Simulation summary

## InGa₂BN₄ (R3m, No. 160)
MACE-MPA-0 (machine-learned potential) results
minimum optical phonon frequency ω_min at the Γ point (imaginary modes negative): 62.79 1/cm